First-principles data

Mn3Ge (Pm-3n) by HSE06 (remark: doubtful) => formation enthalpy 0.05 eV per atom